Calculated properties

With DFT-LDA, we obtain for rhombohedral Sn₂Ni₃(101̄1) surface (#166) (4.4 Å film) a calculated energy band gap of 0.00 eV.

Calculations on Hg_Zn (site 1 of 2) in tetragonal Zn₄CdO₅ (#119) (1 in 20) with DFT (r2SCAN) yield a lattice parameter along the a axis of 3.292 angstrom, a unit-cell edge length c of 23.58 angstrom, a mean distance between the dopant and its 4 nearest neighbours of 2.242 angstrom and a per-atom volume change ΔV/V0 of 1.587 %.

Calculations on tetragonal Sr₂As (#139) with hybrid DFT (HSE06) yield a calculated energy separation between the highest filled and lowest empty states of 0.126 eV.

Calculations on tetragonal AgAu₅Sb (#123) with vdW-DF2 yield a near-Fermi-level density of states (DOS, window half-width ≈ 0.4 eV) of 0.348 states/eV per atom.

Calculations on Se substituting for N (next to 1 Al, 3 Sc and 2 Y) in YSc4AlN6 (Cm) (1 in 12) with DFT (PBEsol) yield a substitution energy of 3.05 eV.

With DFT (r2SCAN), we obtain for As substituting for S (site 1 of 2) in KIrS2 (R3m) (1 in 14) a lattice parameter along the a axis of 3.710 angstrom, a unit-cell edge length c of 20.54 angstrom, a mean distance between the dopant and its 3 nearest neighbours of 2.425 angstrom and a per-atom volume change ΔV/V0 of 1.154 %.

Calculations on triclinic AlBa₃Sb₂SO₈ (#2) (close pair) with r2SCAN+SOC yield a near-Fermi-level density of states (DOS, window half-width ≈ 0.4 eV) of 0.090 states/eV per atom.

Calculations on monoclinic ScLi₂SbS₄ (#10) with hybrid DFT (HSE06) yield a V/N of 19.0 Å³ per atom.

Calculations on trigonal Fe₃MnSe₄F₄ (#156) with TM (remark: doubtful: it includes the strain energy of another functional's geometry) yield a formation enthalpy of -1.01 eV per atom.

Calculations on tetragonal HgPt(110) surface (#123) (12.6 Å film) with MACE-MPA-0 (machine-learned potential) yield an E_surf of 0.75 J m⁻².

Calculations on orthorhombic Zn₂AgPd₈(010) surface (#71) (10.3 Å film) with optB88-vdW (remark: doubtful: it includes the strain energy of another functional's geometry) yield an E_surf of 1.63 J m⁻².

With optB88-vdW, we obtain for tetragonal AuCo₂Te₄ (#141) a near-Fermi-level density of states (DOS, window half-width ≈ 0.4 eV) of 0.434 states/eV per atom.

With N12, we obtain for Ga_Hg in tetragonal HgBa₂ (#139) (1 in 9) a substitution energy of 0.30 eV.

With PET-MAD-S 1.6 (machine-learned potential), we obtain for neutral Au_In in monoclinic In₂CuAu₇Sb₂ (#12) (24-atom cell, from the pure elements) a formation energy of 1.07 eV.

With DFT (PBEsol), we obtain for tetragonal ZnPrSbO (#129) a V/N of 19.7 Å³ per atom.

With r2SCAN+rVV10, we obtain for Fe_Ru in cubic RuCa₆O₈ (#225) (1 in 4) a near-Fermi-level density of states (DOS, window half-width ≈ 0.4 eV) of 0.157 states/eV per atom, a spin polarization around the Fermi energy of -99.95 %, a total spin magnetic moment of the cell of 12 μ_B and a largest local spin magnetic moment μ_spin of 4.053 μ_B.

With OFR2, we obtain for monoclinic GaTi₃C (#12) a near-Fermi-level density of states (DOS, window half-width ≈ 0.2 eV) of 0.739 states/eV per atom.

With DFT (r2SCAN), we obtain for orthorhombic SnZnAgZr (#47) a lattice parameter along the a axis of 4.113 angstrom, a b lattice parameter of 4.225 angstrom and a unit-cell edge length c of 4.390 angstrom.

Calculations on neutral Ga_Au in tetragonal GaZnAu₂Sr (#119) (25-atom cell) with vdW-DF-C09 yield a near-Fermi-level density of states (DOS, window half-width ≈ 0.4 eV) of 0.440 states/eV per atom.

With DFT (r2SCAN), we obtain for neutral Bᵢ in monoclinic Zn₄Ba₃Ge₂ (#12) (27-atom cell) a near-Fermi-level density of states (DOS, window half-width ≈ 0.4 eV) of 0.498 states/eV per atom.

With HISS, we obtain for a neutral Zr-on-V antisite in ZrVO4 (P2/c) (24-atom cell) a calculated energy separation between the highest filled and lowest empty states of 3.852 eV, a total spin magnetic moment of the cell of 3 μ_B and a largest local spin magnetic moment μ_spin of 0.844 μ_B.

Calculations on the (100) surface of Ru5Ir4 (I4/mmm) (12.1 Å film) with hybrid DFT (HSE06) yield a calculated energy band gap of 0.00 eV.

Calculations on tetragonal RuLaAsO(100) surface (#129) (4.1 Å film) with DFT (PBEsol) yield an E_surf of 1.41 J m⁻².

With DFT (r2SCAN), we obtain for hexagonal Ga₂PtMg₆ (#189) (remark: doubtful) a near-Fermi-level density of states (DOS, window half-width ≈ 0.2 eV) of 0.321 states/eV per atom.